Calculated properties

LaFeGa2 intermetallic (space group Cmcm) was studied in r2SCAN meta-GGA, where its avg. spin mag. moment per Fe (own + induced) equals 2.42 μB.